At the transition-state theory on rev-vdW-DF2//r2SCAN+rVV10 level, the reaction Hf(NMe2)4 → C8H23HfN4* + H* (by C-H scission; Hf(NMe2)4 = tetrakis(dimethylamido)hafnium) at a full inhibitor layer of (diethylamino)trimethylsilane (bound by SiMe3(NEt2) → SiC7H18N* + ½ H2; 1.9 per nm²), less one molecule per cell, on bare (0001) face of ruthenium (1.57 nm² cell, gas at 10 Pa) (remark: not checked against measurements; an unconfirmed saddle; with estimated vibrations) shows a log10 of net reaction events per site per second at 150 °C, disregarding competing reactions of 4.1, a log10 of net reaction events per site per second at 250 °C, disregarding competing reactions of 4.1 and a log10 of net reaction events per site per second at 350 °C, disregarding competing reactions of 4.0. At the transition-state theory on ωB97M-V//r2SCAN+rVV10 level, the reaction O-H* + HfCl4 → O-HfCl3* + HCl at a full inhibitor layer of benzotriazole (bound by benzotriazole + OH* → C6H4N3* + H2O; 4.2 per nm²), less one molecule per cell, on amorphous HfO2 with 6.7×10¹⁴ OH/cm² (1.19 nm² cell, gas at 10 Pa) (remark: not checked against measurements; an unconfirmed saddle; one patch of a glass that a learned potential made; with estimated vibrations) shows a log10 of net reaction events per site per second at 150 °C, disregarding competing reactions of 1.6, a log10 of net reaction events per site per second at 250 °C, disregarding competing reactions of 1.4 and a log10 of net reaction events per site per second at 350 °C, disregarding competing reactions of 0.9. At the transition-state theory on rev-vdW-DF2//r2SCAN+rVV10 level, the reaction O-H* + Mo(C6H6)2 → O-Mo(C6H6)(C6H6·H)* on (0001) surface of wurtzite CoO bearing 5.7 bridging OH groups per square nanometre, representing cobalt native oxide (1.40 nm² cell, gas at 10 Pa) (remark: this method missed its lab check on sticking probabilities; a lower path may exist; a structure isn't fully relaxed; the product can fall back, so it assumes a further step that takes 1 s; this method nearly closes the oxide's gap; with estimated vibrations) shows a log10 of net reaction events per site per second at 150 °C, disregarding competing reactions of -12.1, a log10 of net reaction events per site per second at 250 °C, disregarding competing reactions of -12.2, a log10 of net reaction events per site per second at 350 °C, disregarding competing reactions of -12.3 and a log10 of net reaction events per site per second at 450 °C, disregarding competing reactions of -12.4. At the transition-state theory on rev-vdW-DF2//r2SCAN+rVV10 level, the reaction Ru(acac)2(CO)2 → C12H13O6Ru* + H* (by C-H scission, with the H going to the surface's N; Ru(acac)2(CO)2 = bis(acetylacetonato)dicarbonylruthenium) at a full inhibitor layer of bis(dimethylamino)dimethylsilane (bound by SiMe2(NMe2)2 → SiC4H12N* + C2H6N*; 1.1 per nm²) on clean TiN(100) (1.78 nm² cell, gas at 10 Pa) (remark: not checked against measurements; the product can fall back, so it assumes a further step that takes 1 s; with estimated vibrations) shows a log10 of net reaction events per site per second at 150 °C, disregarding competing reactions of -25.2, a log10 of net reaction events per site per second at 250 °C, disregarding competing reactions of -23.9 and a log10 of net reaction events per site per second at 350 °C, disregarding competing reactions of -23.1. According to transition-state theory on rev-vdW-DF2//r2SCAN+rVV10, the reaction [C8H17O3P]H* + RuO4 → [C8H17O3P]ORuO2(OH)* at a full inhibitor layer of octylphosphonic acid (bound by OctPO3H2 → PC8H18O3* + ½ H2; 5.4 per nm²) on bare Cu(111) (1.48 nm² cell, gas at 10 Pa) (remark: not checked against measurements; with estimated vibrations) has a log10 of net reaction events per site per second at 150 °C, disregarding competing reactions of -8.2, a log10 of net reaction events per site per second at 250 °C, disregarding competing reactions of -6.7 and a log10 of net reaction events per site per second at 350 °C, disregarding competing reactions of -5.7. According to transition-state theory on optB88-vdW//r2SCAN+rVV10, the reaction Al(iBu)3 → Al(iBu)2* + iBu* (Al(iBu)3 = triisobutylaluminium) at a full inhibitor layer of aniline (bound by aniline → C6H6N* + ½ H2; 2.7 per nm²), less one molecule per cell, on bare (110) face of tungsten (1.48 nm² cell, gas at 10 Pa) (remark: not checked against measurements; from a constrained structure, not a true saddle; the product can fall back, so it assumes a further step that takes 1 s; with estimated vibrations) has a log10 of net reaction events per site per second at 150 °C, disregarding competing reactions of -1.0, a log10 of net reaction events per site per second at 250 °C, disregarding competing reactions of -1.0 and a log10 of net reaction events per site per second at 350 °C, disregarding competing reactions of -2.5. According to transition-state theory on r2SCAN+rVV10, the reaction O-H* + MoCl5 → O-MoCl4* + HCl at a full inhibitor layer of 1,2-ethanedithiol (bound by ethanedithiol + OH* → C2H5S2* + H2O; 2.7 per nm²) on amorphous Al2O3 with 7.2×10¹⁴ OH/cm² (1.11 nm² cell, gas at 10 Pa) (remark: not checked against measurements; an unconfirmed saddle; one patch of a glass that a learned potential made; the separated products may be too high; the slab has a lower form; with estimated vibrations) has a log10 of net reaction events per site per second at 250 °C, disregarding competing reactions of -7.9, a log10 of net reaction events per site per second at 400 °C, disregarding competing reactions of -6.7 and a log10 of net reaction events per site per second at 550 °C, disregarding competing reactions of -5.9. According to transition-state theory on r2SCAN+rVV10, the reaction [C9H21NO3Si]H* + Ru(EtCp)2 → [C9H21NO3Si]Ru(EtCp)* + EtCpH (Ru(EtCp)2 = bis(ethylcyclopentadienyl)ruthenium) at a full inhibitor layer of (3-aminopropyl)triethoxysilane (bound by APTES → SiC9H22NO3* + H*; 1.7 per nm²), less one molecule per cell, on non-crystalline Si3N4 with 4.3 surface NH2 and 4.3 surface NH per square nanometer (1.16 nm² cell, gas at 10 Pa) (remark: not checked against measurements; its edge-sharing tetrahedra may be unusually reactive; one patch of a glass that a learned potential made; the slab has a lower form; with estimated vibrations) has a log10 of net reaction events per site per second at 150 °C, disregarding competing reactions of -26.3, a log10 of net reaction events per site per second at 250 °C, disregarding competing reactions of -21.6 and a log10 of net reaction events per site per second at 350 °C, disregarding competing reactions of -18.3.